Simulation summary

the reaction Ir(CH2CCH2)(CO)3* → Ir(CO)3* + CH2CCH2* on Si-terminated IrSi(011) (axes b < a < c); rev-vdW-DF2 (remark: this method missed its lab check); activation barrier from the adsorbed reactant: 0.67 eV